DFT results

double perovskite Ca$_2$AlTaO$_6$, at 600 kelvin by r²SCAN → κ$_L$ 3.6 W/m·K, k$_L$ (no isotope scattering) 3.6 W/m·K, lattice thermal conductivity at a crystallite size of 100 nm 3.0 W/m·K, lattice heat diffusivity 1.0 mm²/s, C$_V$/V 3.45 MJ/(m³ K), heat-capacity-weighted relative anharmonic linewidth (% of phonon frequency) 4.3